DFT results

- orthorhombic hafnium oxide (HfO2) in Pca21, No. 29, Sc_Hf-Si_Hf complex, charge -2, spin 1/2, about C1 symmetry, nucleus: O with 1 Si at 1.68 Å and 2 Hf at 2.17 to 2.22 Å, 1.68 Å from the atom with the most spin: PBEsol on HSE06 geometries (remark: the electron may be partly the host's own; the sign means little, as η is near 1) quadrupole coupling eQVzz/h of ¹⁷O 2.90 MHz
- monoclinic ZrO2 in P21/c, S on O's site, charge +3, spin 1/2, on the O site with 3 Zr at a mean 2.09 Å, about C1 symmetry, nucleus: O with 1 S at 1.64 Å and 3 Zr at 2.25 to 2.38 Å, 1.64 Å from the atom with the most spin: HSE06 (remark: this charge is never the stable one) isotropic ¹⁷O hyperfine coupling a -13.4 MHz, axial ¹⁷O hyperfine coupling b (A∥ = a + 2b) -19.6 MHz, quadrupole coupling eQVzz/h of ¹⁷O -8.08 MHz, field-gradient asymmetry η 0.05, net spin on the atom (in its Voronoi cell) 0.103 electrons, net s spin on the atom (in its PAW sphere) 0.002 electrons
- HZO (HfZrO4) in Pc, No. 7, Ga_Hf-Y_Hf complex, polar orthorhombic phase, Hf and Zr in alternate (001) planes, charge -1, spin 1/2, about C1 symmetry, nucleus: O with 2 Hf at 2.05 to 2.14 Å and 1 Zr at 2.16 Å, 4.98 Å from the atom with the most spin: r2SCAN on HSE06 geometries (remark: a lower, rearranged state exists) quadrupole coupling eQVzz/h of ¹⁷O 0.98 MHz, net spin on the atom (in its Voronoi cell) 0.031 electrons
- Ge(100)-(2×1):H,OH with one of each on every dimer and all OH along the same edge of the row, Ti atom (in C9H21O3Ti; bonded to 3 O, and to O of the surface) of the adsorbed product of the step O-H* + Ti(OiPr)4 → O-Ti(OiPr)3* + iPrOH, adsorbate coverage of 0.78 per nm²: r2SCAN ΔSCF on r2SCAN+rVV10 geometries (remark: its lab check passed, but had no case like this; its calibration, in a metal, may not carry over; the product may have lower forms; less sure, as electrons probably drifted into a level that the hole pulls down; less sure for a transition metal in a compound) core-level Ti 2p3/2 binding energy (from the vacuum level of the adsorbate-free surface, calibrated to one measured line) 461.50 eV
- Mn-doped Σ17(530)[001] symmetric tilt grain boundary in bcc Mo, GB solute coverage = 1.15 atoms nm⁻²: RPBE (remark: the same calculation in r2SCAN missed its lab check) segregation energy from its most stable site in bulk Mo (negative if bound) (most stable site) -0.51 eV
- zincblende indium antimonide in F-43m, No. 216, Li_In: HSE06 (remark: a further charge may be stable; this method missed its lab check) highest stable charge 0.00 e, lowest stable charge -2 e
- the aqueous equilibrium [Ba(H2O)9]²⁺ + Cl⁻ ⇌ [BaCl(H2O)7]⁺ + 2 H2O: PBE0-D3(BJ)/SMD//B3LYP-D4 with no outer waters (remark: the same calculation in ωB97M-V/SMD missed its lab check; the method's mean absolute error on like measurements is 10.0 log units) log10 of the binding constant at 25 °C 6.2
- [Zr(P2O7)(H2O)6] (solvent: water), square antiprismatic, singlet, ligand bound by 2 phosphoryl O; ligand, in any protonation state: pyrophosphate: B3LYP-D4/C-PCM with no outer waters O-H bond length of the most positive H 0.971 Å, zero-point energy 475.9 kJ/mol, coordination number of Zr 8
- interstitial H in amorphous In-Sn-O with an In/Sn atomic ratio of 9/1, N = 153 atoms, sample 2, EF − E_CBM = 0, with respect to ½H2: HSE06 (relaxed in HSE06) (remark: a learned potential made the glass; the activation energy is too high, to judge by measurements on In-Ga-Zn oxides) lowest formation energy plus long-range migration barrier (charge +1) -0.50 eV
- low-cristobalite SiO2(101) (single-silanol coverage: 4.9 nm⁻²), band of the bend of OH bonded to Si (one mode per cell) at the reacting site before the step Mg-O-H* + Hf(NMe2)4 → Mg-O-Hf(NMe2)3* + HNMe2 (earlier: MgCp2 binds at O-H and loses Cp as CpH, then H2O replaces the grafted group's Cp with OH, releasing CpH), 1.6 nm² per periodic cell: PBEsol (remark: such values missed their lab check in r2SCAN+rVV10; other bonds also changed, which the equation doesn't show) harmonic wavenumber 1068 cm-1
- AlN(10-10) surface with each top-layer Al capped by one NH2 and each top-layer N by one H, band of the scissor of NH2 bonded to Al and Hf (one mode per cell) at the reacting site after the step N-H* + N-Hf(NH2)3* → (N)2Hf(NH2)2* + NH3 (earlier: HfCl4 binds at N-H and loses Cl as HCl, then NH3 replaces the grafted group's Cl with NH2, releasing HCl (three times)), 0.9 nm² per periodic cell: PBEsol (remark: not checked against measurements; the product may have lower forms) infrared intensity (per cell, field normal to the surface) 2.9 km/mol
- bare GaN(10-10) surface, ordered monolayer of the thiol C10H5F17S (R-SH → RS* + H*, R = 1H,1H,2H,2H-perfluorodecyl, H* on a surface anion), molecular coverage 2.43 nm⁻², 2 per periodic cell: BEEF-vdW on rev-vdW-DF2 geometries (remark: this kind of calculation missed its lab check; such changes were mostly too negative) change in work function on coating (the step in the vacuum level, with no band bending) 0.29 eV
- breakdown of CCHCHCHCCHCHC already adsorbed on platinum (111) into CHCHCCHCHCHC* and adsorbed C: RPBE//rev-vdW-DF2 (remark: not checked against measurements) reaction energy (each species adsorbed separately) 0.12 eV
- O vacancy near the interface of SiO2 on polar Al0.25Ga0.75N surfaces, 5.8 Å from the N-face Al0.25Ga0.75N (000-1) interface (interface 2) into the amorphous SiO2, bonded to 2 Si: HSE06 (remark: one site in one model) net spin moment (charge state +2) 0.00 μB, shortest distance across the vacancy, Si-Si (charge state +2) 4.74 Å
- 4H-SiC in P63mc, As on Si's site next to F on C's site, 4H polytype, charge +1, spin 1/2, on the hexagonal site of Si and the quasi-cubic site of C, about C1 symmetry, nucleus: C with 4 Si at 1.87 to 1.89 Å, 4.62 Å from the atom with the most spin: PBEsol on HSE06 geometries isotropic ¹³C hyperfine coupling a 26.2 MHz, axial ¹³C hyperfine coupling b (A∥ = a + 2b) 0.94 MHz, net spin on the atom (in its Voronoi cell) 0.014 electrons
- interstitial O defect in the near-interface region of a SiO2/4H-SiC(1-100) stack, bonded to 1 C + 1 Si at q = 0 and to 4 Si at q = -2, 4H-SiC, 5.5 Å from interface 2: HSE06 (remark: one site in one model; one charge is only metastable; this method missed its lab check) vertical level above valence band of 4H-SiC (charge -1 to 0) 3.08 eV, relaxation energy after the vertical transition (charge -1 to 0) 0.40 eV, mass-weighted displacement ΔQ between the charge states (0/-1) 0.9 amu^½ Å
- fluorinated α-Al2O3(0001), with 15.3 F per nm², ligand transfer F* + AlCl(CH3)2 → CH3* + AlFCl(CH3), which hands CH3 to a top Al atom (originally bonded to 3 O and 3 F; already with 1 CH3 in place of as many F), 1.37 nm² cell: rev-vdW-DF2//r2SCAN+rVV10 (remark: not checked against measurements; a surface atom is also pulled from its site; other bonds change too) reaction energy (from the separated reactants to the adsorbed products, before desorption) 0.27 eV
- a-InGaZnO4 (6.9 OH/nm²), O atom (in a molecule with no bond to the surface; bonded to H and O; donating an H bond to O; one of 2 alike) of intact adsorbed H2O2, adsorbate coverage of 0.86 per nm²: r2SCAN ΔSCF on r2SCAN+rVV10 geometries (remark: its lab check passed, but had no case like this; one small patch, and a learned potential made the glass; the surface is metastable, as it has a lower form) initial-state part of the O 1s shift (relative to the substrate's own line) 1.96 eV
- zinc-blende AlP in F-43m, La on Al's site, neutral: PBEsol (remark: from a small supercell, whose images affect the defect strongly) distance from La to P (the 4 nearest P) 2.74 Å, stretching force constant between La and P (the 4 nearest P) 6.9 eV/Å²
- the reaction Al(N(CH3)2)2(acac)* → Al(N(CH3)2)2* + acac* on Al-terminated NiAl(100), acac: acetylacetonate: rev-vdW-DF2 (remark: DFT didn't follow the whole path) Al-O distance in the transition state (breaking bond) 2.80 Å, magnitude of the transition state's imaginary frequency (rigid slab) 65 cm-1, net Bader charge on the adsorbate in the transition state -3.09 e, zero-point correction to the forward barrier -0.03 eV
- loss of one H atom from adsorbed HCO to the Si/Ti-terminated Ti5Si3(0001) surface, leaving CO* and H*: RPBE//rev-vdW-DF2 (remark: the program warned about an electronic state) activation barrier from the adsorbed reactant 0.88 eV
- WS2 multilayer of 5 layers stacked AbA/CaC/BcB/CaC/AbA from the bottom up, stacking listed bottom to top, anions in uppercase: optB86b-vdW (remark: not checked against measurements; this method probably binds layers somewhat too strongly) interlayer binding energy (per interface) 25.10 meV/Å²
- a single Pt adatom on Ag(111) under 1.5% of biaxial tension: r2SCAN+rVV10 distance to the nearest Ag atom (at the easiest hop's saddle) 2.57 Å, height above the clean surface's outermost atom (at the easiest hop's saddle) 1.85 Å, Bader charge (at the easiest hop's saddle) -0.45 e, magnitude of its Hirshfeld spin moment (at the easiest hop's saddle) 0.00 μB
- Ga2O3 in the amorphous state, Ga atom (bonded to 5 O at 1.78 to 2.31 Å), defect-free quenched configuration #5: r2SCAN (remark: such values missed their lab check; a learned potential made the glass) quadrupole coupling C_Q of ⁷¹Ga -27.8 MHz, field-gradient asymmetry η 0.85